Computed values

1. Zr4PtCu in I422, (100) surface, 13.3 Å film: PBEsol theoretical band gap 0.00 eV
2. C1 Ge1 Si1 Sn1 in No. 25: HSE06 theoretical band gap 0.00 eV
3. ordered La₄Si₀.₅Ge₀.₅P₂Se in No. 2: optPBE-vdW theoretical band gap 0.00 eV
4. Co6 Cu1 Ni3 in No. 38: HSEsol theoretical band gap 0.00 eV